Within r²SCAN+rVV10, ordered In$_{0.5}$Ga$_{0.5}$Sb$_{2}$ [Cm] is found to have a density of 5.97 g/cm³, an energy above competing phases of 25 meV/atom, a cohesive energy of 2.92 eV/atom and a states at Fermi level of 0.05 per eV per atom.